DFT results

hybrid DFT (HSE06) gives Ti4CrGa3(100) surface in #139 (4.3 Å thick film) (remark: doubtful: it includes the strain energy of another functional's geometry) a surface energy of 1.92 J/m2. DFT (LDA) predicts that Mg2NiCu(110) surface in #225 (8.7 Å thick film) has a surface energy of 1.49 J/m2. r2SCAN+D3(BJ)-ATM gives Mg2ScSn3(010) surface in #65 (21.4 Å thick film) a surface energy of 0.59 J/m2. DFT (LDA) gives ZrTiZnGa(100) surface in #119 (4.1 Å thick film) (remark: doubtful: it includes the strain energy of another functional's geometry) a surface energy of 2.07 J/m2. rSCAN predicts that the (001) surface of RhAsP in P21 (13.7 Å film) (remark: doubtful: it includes the strain energy of another functional's geometry) has a surface energy of 1.15 J/m2. PET-MAD-S 1.6 (machine-learned potential) gives Nb2Pt3(001) surface in #71 (7.1 Å thick film) a surface energy of 2.34 J/m2. optB88-vdW gives Cs2SrZn2S4(010) surface in #12 (8.1 Å thick film) (remark: doubtful: it includes the strain energy of another functional's geometry) a surface energy of 0.62 J/m2. DFT (r2SCAN) predicts that Lu2MoO6(101) surface in #121 (15.4 Å thick film) has a surface energy of 0.94 J/m2. HISS+SOC predicts that PdAu2Sn2Sb2(110) surface in #12 (3.9 Å thick film) (remark: doubtful: it includes the strain energy of another functional's geometry) has a surface energy of 0.62 J/m2. optB88-vdW predicts that PtCu4(110) surface in #139 (7.7 Å thick film) (remark: doubtful: it includes the strain energy of another functional's geometry) has a surface energy of 1.72 J/m2. MACE-MPA-0 (machine-learned potential) predicts that Mo5Ag(100) surface in #10 (8.0 Å thick film) has a surface energy of 2.53 J/m2. DFT (r2SCAN) gives HfNb2CN2(110) surface in #107 (8.9 Å thick film) a surface energy of 1.58 J/m2. DFT (r2SCAN) gives the (11-20) surface of PbMn2O6 in P-31m (9.8 Å film) (remark: not the ground state) a surface energy of 1.40 J/m2. PET-OMat-S (machine-learned potential) predicts that Ba2SrSn2Sb4(010) surface in #12 (8.0 Å thick film) has a surface energy of 0.37 J/m2. SOGGA predicts that CoNiCu2(11-20) surface in #160 (7.4 Å thick film) (remark: doubtful: it includes the strain energy of another functional's geometry) has a surface energy of 2.48 J/m2. DFT (r2SCAN) gives CrRu2(100) surface in #62 (5.1 Å thick film) a surface energy of 3.03 J/m2. vdW-DF-cx predicts that CdZn4Te5(010) surface in #8 (6.5 Å thick film) (remark: doubtful: it includes the strain energy of another functional's geometry) has a surface energy of 0.44 J/m2. mBEEF predicts that the (11-20) surface of MgInVCl6 in P312 (12.6 Å film) (remark: doubtful: it includes the strain energy of another functional's geometry) has a surface energy of 0.10 J/m2. HISS predicts that YBiO4(001) surface in #13 (10.9 Å thick film) (remark: doubtful: it includes the strain energy of another functional's geometry) has a surface energy of 1.07 J/m2. DFT-PBEsol gives Ag7Cu2(100) surface in #12 (8.6 Å thick film) a surface energy of 1.38 J/m2. DFT (r2SCAN) gives the (110) surface of B2 PtAl in Pm-3m (4.3 Å film) a surface energy of 1.24 J/m2. r2SCAN+rVV10 predicts that Co2GaGe2(0001) surface in #164 (9.4 Å thick film) (remark: doubtful: it includes the strain energy of another functional's geometry) has a surface energy of 1.42 J/m2. PET-OMAD-S (machine-learned potential) gives the (001) surface of Ir2Rh in Immm (4.0 Å film) a surface energy of 3.29 J/m2. WC gives SrScSn(100) surface in #129 (7.2 Å thick film) (remark: doubtful: it includes the strain energy of another functional's geometry) a surface energy of 0.93 J/m2. DFT (r2SCAN) gives CoNiCu6(11-20) surface in #156 (5.0 Å thick film) a surface energy of 1.99 J/m2. DFT (r2SCAN) gives SrCuMnTe3(010) surface in #11 (8.3 Å thick film) a surface energy of 0.37 J/m2. r2SCAN+SOC predicts that RaSr2S3(10-10) surface in #164 (11.3 Å thick film) (remark: doubtful: it includes the strain energy of another functional's geometry) has a surface energy of 1.13 J/m2. DFT-PBEsol predicts that Ta3Mo(010) surface in #71 (6.9 Å thick film) has a surface energy of 2.82 J/m2. DFT (LDA) predicts that Ti2WAl(110) surface in #123 (4.6 Å thick film) (remark: doubtful: it includes the strain energy of another functional's geometry) has a surface energy of 2.43 J/m2. DFT-PBEsol gives the (001) surface of CaPd4Ge2 in P42/mnm (7.7 Å film) a surface energy of 1.50 J/m2. HSEsol gives AuCuSn3(110) surface in #2 (7.6 Å thick film) (remark: doubtful: it includes the strain energy of another functional's geometry) a surface energy of 0.61 J/m2. DFT (r2SCAN) predicts that Ag6Al(001) surface in #139 (13.5 Å thick film) has a surface energy of 0.98 J/m2.